Simulation summary

Nb2W2Ge3Si5 (space group Pmm2, no. 25), arsenic-for-germanium substitution (AsGe) (site 2 of 3), 1/6 substitution; r2SCAN meta-GGA; lattice parameter along the a axis 4.648 Å; b lattice parameter 4.651 Å; lattice parameter c 8.096 Å; average distance from the dopant site to its 10 nearest neighbors 2.699 Å; volumetric strain based on volume per atom 0.054 %
Hf4AuSiC2 (space group Amm2, no. 38); r2SCAN meta-GGA; lattice parameter along the a axis 13.66 Å; b lattice parameter 3.283 Å; lattice parameter c 5.682 Å; ρ 12.55 g/cm³; nearest-neighbor distance averaged over all atoms 2.425 Å; average distance between Si and its 6 nearest neighbours 2.799 Å
CdZn2Te3 (space group P3m1, no. 156), chlorine-for-tellurium substitution (ClTe) (site 1 of 6), 1/18 substitution; r2SCAN meta-GGA; lattice parameter along the a axis 4.438 Å; lattice parameter c 21.69 Å; average distance from the dopant site to its 4 nearest neighbors 2.688 Å; volumetric strain based on volume per atom 0.355 %
Ra2CuInO4 (space group P4/mmm); r2SCAN meta-GGA; lattice parameter along the a axis 4.239 Å; lattice parameter c 8.189 Å